DFT results

Formula  Space group  Functional  Result
KSeO2F  P21/m  HSE06  formation energy -1.6 eV per atom
CoNi$_6$Sb  P$\bar{6}$m2  SevenNet-l3i5 (machine-learned potential)  elastic stiffness c44 53.85 GPa; ν (Hill average) 0.355; polycrystalline P-wave velocity 5.525 km s⁻¹; transverse wave speed c$_T$ in a polycrystalline solid 2.617 km s⁻¹; Θ$_D$ (elastic) 384.2 K